Calculated properties

compound  symmetry  system  method  result
Ba2TeF2  I4/mmm  (103) surface plane, top layer F, then Ba, from the bulk band edges  HSE  electron affinity 0.91 eV
ZnCd2Te2Se  Cmc21  N_Se defect  HSE  acceptor ionization energy (-1/0) 0.06 eV; (-1/0) CTL below the CBM 1.69 eV
Ca2MnVO6  P21/m  (12-1) surface, ending in 2 O over O  r2SCAN+U  outward displacement of the outermost O atoms relative to the slab centre -0.24 angstrom
ordered AgGa0.5Al0.5Te2  I-4  N_Te defect, in the growth that favours it most  r2SCAN+rVV10 with HSE06 band edges  E_f(q = 0, E_F = E_VBM) 3.87 eV; E_f(q = -1, E_F = E_VBM) 3.92 eV
Ruddlesden-Popper Ti3Ca4O10  -  (010) surface plane, top layer 3 O, then 2 Ca  r²SCAN  calculated surface band gap 2.66 eV
tetragonal tin monoxide  P4/nmm  interstitial Zn diffusion, net charge 0  HSE  migration barrier within the (0 0 1) plane 0.30 eV
Zn2MnBa2As2O2  I4/mmm  (101) surface plane, top layer half a layer of MnO, then As  r²SCAN  surface formation energy 0.80 J m-2
Y2ZnS4  Pnma  -  r²SCAN  E_form -1.98 eV atom⁻¹